Calculated properties

At the optB88-vdW level, Ba2HgCuO4 (P4/mmm) ((100) biaxial strain, ε = +2.4%) shows a density of states within about 0.2 eV of the Fermi level of 0.090 states/eV per atom. According to optB88-vdW, InAlNAs (R3m) (in the unit cell of InGaNAs) has a density of states within about 0.2 eV of the Fermi level of 0.298 states/eV per atom.